Task: estimate the vdW-DF-cx result for HfH2Se2 [C2/m].
Answer: volume 21.9 Å³/atom